Calculated properties

With r2SCAN, we obtain for Ba<sub>4</sub>Ir<sub>2</sub>AuZn in P-6m2 an energy of formation of -0.33 eV/atom.